Simulation summary

[r2SCAN] CaIr2O6 in P-31m: Ir-site μ_spin magnitude (incl. SOC) = 0.62 Bohr magnetons
[r2SCAN] PuOBr in P4/nmm: Pu-site μ_spin magnitude (incl. SOC) = 4.16 Bohr magnetons
[r²SCAN+U] SrMnO2I in No. 63: Mn-site μ_spin magnitude (incl. SOC) = 3.24 Bohr magnetons
[r2SCAN] FeSb2O6 in No. 136: Fe-site μ_spin magnitude (incl. SOC) = 3.55 Bohr magnetons, total spin moment M_spin with spin–orbit coupling (SOC) = 4.17 μB per formula unit